First-principles data

Formula; Symmetry; Case; Functional; Result
ordered PbZnS0.5Se1.5; P3m1, trigonal; -; HSE12; theoretical band gap Eg 1.6 eV
Ca2 Ir4 Si3 Zn1; P-4m2, tetragonal; on the lattice of Ca2Ir4ZnGe3; PBEsol; theoretical band gap Eg 0.0 eV
Pb2 S3 Zn1; I4/mmm, tetragonal; -; PBE0-1/3+SOC; theoretical band gap Eg 2.0 eV
Ag1 Ga1 O8 S1 Se1; Cm, monoclinic; -; HSE06; "strong-absorption edge at α = 10 × 10⁴ cm⁻¹ 6.430 eV; optical reflectivity at a wavelength of 589 nm 7.161 %; refractive index at 589 nm 1.731; imaginary part of the refractive index at 589 nm 0.000; refractive index at 193 nm 2.047; imaginary part of the refractive index at 193 nm 0.145"
Co4 Cu3 Ni1; R-3m, rhombohedral; -; LDA+SOC; magnetization M 0.8 μB per atom
ordered Ge0.5Sn0.5Zr3C3; R3m, rhombohedral; -; PBEsol; formation energy from the elements 0.0 eV atom⁻¹
Ge3 Ir4 V1; I4/mmm, tetragonal; -; SCAN; "electronic density of states near the Fermi level (within about 0.2 eV) 0.378 states/eV per atom; spin polarization ratio near the Fermi energy 35.32 %; largest atomic spin magnetic moment 1.713 μB"
Nb4 P5; I4/m, tetragonal; +1% biaxial strain in the (001) plane; LDA; electronic density of states near the Fermi level (within about 0.2 eV) 0.561 states/eV per atom
Ir1 Ni1 Si1; P4/nmm, tetragonal; -; PET-OMat-S (machine-learned potential); B0 219 GPa
SnPbSeTe; P4/nmm; +0.75% biaxial strain in the (001) plane; r2SCAN+rVV10; volume per atom 31 Å3/atom
Hf4MoIr3; I4/mmm; -; PBEsol; "elastic stiffness constant C33 367.5 GPa; elastic stiffness constant C44 84.64 GPa; Poisson's ratio from the Hill-averaged bulk and shear moduli 0.316; speed of sound (longitudinal, polycrystalline) 4.475 km s⁻¹; polycrystalline transverse sound velocity 2.321 km s⁻¹; elastic-constant Debye temperature TD 300.3 K"
scheelite-type calcium molybdenum oxide; I4_1/a, tetragonal; -; LDA; orientationally averaged effective hole mass (harmonic average) 2.063 mₑ